Formula & Space group & System & Functional & Remark & Isotropic hyperfine constant a_iso of rhodium-103 [MHz] & Anisotropic ¹⁰³Rh hyperfine constant b (A∥ = a + 2b) [MHz] \\
\hline
wurtzite GaN & P63mc, hexagonal & point defect Rh_i, charge +1, spin 1, about C3v symmetry, nucleus: Rh with 6 N at 2.22 to 2.43 Å and 6 Ga at 2.29 to 2.61 Å, part of the defect and with the most spin & HSE06 & transition-metal guests' couplings missed their lab check; the orbital term is left out, and may be large & 57.7 & 2.17 \\